Task: estimate the DFT-r2SCAN result for Co2ZrGe2 [Fmmm].
Answer: bulk modulus K 176 GPa